Calculated properties

## MgK2ZnH4F2 (space group I4/mmm)
DFT (PBEsol) results
remark: doubtful: the cell and its end members may not have kept one structure
formation energy referenced to the Fm-3m phases of MgK2ZnF6 and MgK2ZnH6: -4.180 meV per atom